compound & system & theory & remark & minimum principal value of the onsite force-constant tensor Φ_ii of the hydrogen atom [eV/Å²] & on-site force constant of H along the intermediate principal axis [eV/Å²] & H self-force constant along the stiffest principal axis [eV/Å²] \\
\hline
GaSb & hydrogen atom occupying an antimony lattice site (HSb), charge-neutral defect, H relaxed from the lattice site to an interstitial-like position next to a vacancy & PBEsol & its small supercell probably lowers the symmetry; from a small supercell, whose images affect the defect strongly; the host's gap nearly or wholly closes in this functional; rough, as an atom is too loosely held to be harmonic & 0.6 & 0.8 & 10.7 \\